Calculated properties

Crystal & System & Theory & Phonon frequency at which cumulative κ$_{lat}$ reaches 50% of the total [cm^-1] & Phonon frequency at which cumulative κ$_{lat}$ reaches 90% of the total [cm^-1] \\
\hline
filled skutterudite ThFe$_4$P$_{12}$ & at 300 K & r2SCAN & 167 & 263 \\